Simulation summary

optB88-vdW//r²SCAN+rVV10 gives tetrakis(dimethylamido)hafnium adsorbed on a full inhibitor layer of 1,3-dimethylimidazol-2-ylidene (bound by IMe → C5H7N2* + ½ H2; 3.8 per nm²), less one molecule per cell, on bare ruthenium(0001) (slab cell with a surface area of 1.57 nm²) (remark: not checked against measurements) an E_ads of the molecule (negative = bound) of -1.22 eV.

HSE06-D3(BJ)//r²SCAN+rVV10 gives bis(ethylbenzene)molybdenum adsorbed on a full inhibitor layer of (dimethylamino)trimethylsilane (bound by SiMe3(NMe2) + H* → SiC3H9* + C2H7N; 2.8 per nm²) on a-SiO2 (4.1 OH/nm²) (slab cell with a surface area of 1.45 nm²) (remark: not checked against measurements; one patch of a glass that a learned potential made; the slab has a lower form) an E_ads of the molecule (negative = bound) of -0.76 eV.

HSE06-D3(BJ)//r²SCAN+rVV10 gives bis(tert-butylimido)bis(dimethylamido)molybdenum adsorbed on a full inhibitor layer of (dimethylamino)trimethylsilane (bound by SiMe3(NMe2) + H* → SiC3H9* + C2H7N; 2.7 per nm²), less one molecule per cell, on amorphous Al2O3 with 7.2 OH per nm² (1.11 nm² cell) (remark: not checked against measurements; crowded by its periodic images; one patch of a glass that a learned potential made; the slab has a lower form) an E_ads of the molecule (negative = bound) of -1.22 eV.

ωB97M-V//r²SCAN+rVV10 predicts that (tert-butyl)phosphine adsorbed on amorphous Si3N4 with 4.3 NH2 and 4.3 NH per nm² (1.16 nm² cell) (remark: not checked against measurements; one patch of a glass that a learned potential made; the slab has a lower form) has an E_ads of the molecule (negative = bound) of -0.58 eV.

optB88-vdW//r²SCAN+rVV10 gives bis(cyclopentadienyl)dimethylhafnium adsorbed on a full inhibitor layer of bis(dimethylamino)dimethylsilane (bound by SiMe2(NMe2)2 → SiC4H12N* + C2H6N*; 1.3 per nm²), less one molecule per cell, on bare tungsten(110) (slab cell with a surface area of 1.48 nm²) (remark: not checked against measurements) an E_ads of the molecule (negative = bound) of -1.52 eV.

optB88-vdW//r²SCAN+rVV10 gives MoCl5 adsorbed on a full inhibitor layer of methanethiol (bound by MeSH → CH3S* + ½ H2; 7.8 per nm²) on bare molybdenum(110) (slab cell with a surface area of 1.54 nm²) (remark: not checked against measurements; the adsorbed precursor is ionized, so this holds only at about one per cell) an E_ads of the molecule (negative = bound) of -2.30 eV.

HSE06-D3(BJ)//r²SCAN+rVV10 predicts that bis(dimethylamino)dimethylsilane adsorbed on a-HfO2 (6.7 OH/nm²) (slab cell with a surface area of 1.19 nm²) (remark: not checked against measurements; one patch of a glass that a learned potential made) has an E_ads of the molecule (negative = bound) of -1.35 eV.

rev-vdW-DF2//r²SCAN+rVV10 gives RuO4 adsorbed on a full inhibitor layer of butylphosphonic acid (bound by BuPO3H2 → PC4H10O3* + ½ H2; 5.4 per nm²), less one molecule per cell, on bare copper(111) (slab cell with a surface area of 1.48 nm²) (remark: not checked against measurements; it binds more strongly between the inhibitors; the adsorbed precursor is ionized, so this holds only at about one per cell; the reference layer relaxed to a lower form) an E_ads of the molecule (negative = bound) of -0.64 eV.

rev-vdW-DF2//r²SCAN+rVV10 gives H2 adsorbed on a full inhibitor layer of hexamethyldisilazane (bound by SiMe3(NHSiMe3) → Si2C6H18N* + ½ H2; 1.7 per nm²) on bare TiN(100) (1.78 nm² cell) (remark: r2SCAN+rVV10 missed its lab check on layers' densities and losses) an E_ads of the molecule (negative = bound) of -0.05 eV.